DFT results

At the transition-state theory on HSE06-D3(BJ)//r2SCAN+rVV10 level, bis(2,4-dimethylpentadienyl)ruthenium adsorbed on a-Ta₂O₅ slab with 4.7 surface OH per nm² (surface cell area 1.27 nm²) (remark: not checked against measurements; one patch of a glass that a learned potential made; the slab has a lower form) shows an Arrhenius E_des for intact molecular desorption at 250 °C of 1.45 eV, a lg(k_des/s⁻¹), molecular desorption, T = 150 °C of 1.1, a lg(k_des/s⁻¹), molecular desorption, T = 250 °C of 4.4, a lg(k_des/s⁻¹), molecular desorption, T = 350 °C of 6.6 and a lg(k_des/s⁻¹), molecular desorption, T = 450 °C of 8.2. At the transition-state theory on rev-vdW-DF2//r2SCAN+rVV10 level, dichlorobis(cyclopentadienyl)hafnium adsorbed on a full inhibitor layer of acetylacetone (enol) (bound by Hacac + NH2* → C5H7O2* + NH3; 3.4 per nm²) on amorphous Si3N4 with 4.3 NH2 and 4.3 NH per nm² (1.16 nm² cell) (remark: not checked against measurements; one patch of a glass that a learned potential made; the slab has a lower form; with estimated vibrations) shows an Arrhenius E_des for intact molecular desorption at 250 °C of 0.58 eV, a lg(k_des/s⁻¹), molecular desorption, T = 150 °C of 10.7, a lg(k_des/s⁻¹), molecular desorption, T = 250 °C of 12.0 and a lg(k_des/s⁻¹), molecular desorption, T = 350 °C of 12.9. At the transition-state theory on optB88-vdW//r2SCAN+rVV10 level, methylsilane adsorbed on dried amorphous SiO₂ surface exposing strained Si sites (free OH density 1.4 nm⁻²) (surface cell area 1.45 nm²) (remark: not checked against measurements; one patch of a glass that a learned potential made; the slab has a lower form) shows an Arrhenius E_des for intact molecular desorption at 250 °C of 0.44 eV, a lg(k_des/s⁻¹), molecular desorption, T = 150 °C of 9.9, a lg(k_des/s⁻¹), molecular desorption, T = 250 °C of 10.9, a lg(k_des/s⁻¹), molecular desorption, T = 350 °C of 11.6 and a lg(k_des/s⁻¹), molecular desorption, T = 450 °C of 12.0. At the transition-state theory on rev-vdW-DF2//r2SCAN+rVV10 level, RuO4 adsorbed on a full inhibitor layer of 1,2,4-triazole (bound by triazole → C2H2N3* + ½ H2; 5.6 per nm²), less one molecule per cell, on TiN(100) (clean surface) (surface cell area 1.78 nm²) (remark: not checked against measurements; with estimated vibrations) shows an Arrhenius E_des for intact molecular desorption at 250 °C of 4.29 eV, a lg(k_des/s⁻¹), molecular desorption, T = 150 °C of -33.3, a lg(k_des/s⁻¹), molecular desorption, T = 250 °C of -23.5 and a lg(k_des/s⁻¹), molecular desorption, T = 350 °C of -16.9. At the transition-state theory on rev-vdW-DF2//r2SCAN+rVV10 level, tetrakis(dimethylamido)hafnium adsorbed on a full inhibitor layer of butanal (bound by butanal + H* → C4H9O*; 3.0 per nm²), less one molecule per cell, on hydroxylated m-ZrO₂(1̄11) with 4.5 bridging OH/nm² (surface cell area 1.33 nm²) (remark: not checked against measurements; with estimated vibrations) shows an Arrhenius E_des for intact molecular desorption at 250 °C of 1.42 eV, a lg(k_des/s⁻¹), molecular desorption, T = 150 °C of 8.3 and a lg(k_des/s⁻¹), molecular desorption, T = 250 °C of 11.5. At the transition-state theory on HSE06-D3(BJ)//r2SCAN+rVV10 level, MoO2Cl2 adsorbed on a full inhibitor layer of phenol (bound by phenol + OH* → C6H5O* + H2O; 3.6 per nm²) on a-Al₂O₃ slab with 7.2 surface OH per nm² (surface cell area 1.11 nm²) (remark: not checked against measurements; one patch of a glass that a learned potential made; the slab has a lower form; with estimated vibrations) shows an Arrhenius E_des for intact molecular desorption at 400 °C of 0.55 eV, a lg(k_des/s⁻¹), molecular desorption, T = 250 °C of 11.1, a lg(k_des/s⁻¹), molecular desorption, T = 400 °C of 12.3 and a lg(k_des/s⁻¹), molecular desorption, T = 550 °C of 13.0. At the transition-state theory on rev-vdW-DF2//r2SCAN+rVV10 level, tetrakis(dimethylamido)hafnium adsorbed on a full inhibitor layer of hexafluoroacetylacetone (enol) (bound by Hhfac → C5HO2F6* + ½ H2; 2.7 per nm²), less one molecule per cell, on pristine Cu(111) (surface cell area 1.48 nm²) (remark: not checked against measurements; the inhibitors move aside, over an unknown barrier; with estimated vibrations) shows an Arrhenius E_des for intact molecular desorption at 250 °C of 0.75 eV, a lg(k_des/s⁻¹), molecular desorption, T = 150 °C of 10.2, a lg(k_des/s⁻¹), molecular desorption, T = 250 °C of 11.9 and a lg(k_des/s⁻¹), molecular desorption, T = 350 °C of 13.0. According to transition-state theory on r2SCAN+rVV10, (ethylcyclopentadienyl)(pyrrolyl)ruthenium adsorbed on clean C54-TiSi₂(001) surface (surface cell area 1.57 nm²) (remark: not checked against measurements; the adsorbed molecule has a nearly broken bond; the slab has a lower form) has an Arrhenius E_des for intact molecular desorption at 250 °C of 4.31 eV, a log10 A (s⁻¹), molecular desorption, 250 °C of 18.6, a lg(k_des/s⁻¹), molecular desorption, T = 150 °C of -32.8, a lg(k_des/s⁻¹), molecular desorption, T = 250 °C of -22.9, a lg(k_des/s⁻¹), molecular desorption, T = 350 °C of -16.3 and a lg(k_des/s⁻¹), molecular desorption, T = 450 °C of -11.5.